Simulation summary

PBE predicts that the indium aluminum gallium selenide In6AlGaSe8 [Amm2, No. 38] has a formation energy of -0.53 eV per atom. PBE gives Hg6S3Se2Te [P3m1, No. 156] (remark: doubtful) a formation energy of -0.13 eV per atom. PBE predicts that the mercury zinc telluride HgZn2Te3 [P6_3mc, No. 186] has a formation energy of -0.45 eV per atom. PBE+D3(BJ) predicts that Zr2S3Se [P3m1] has a formation energy of -1.57 eV per atom.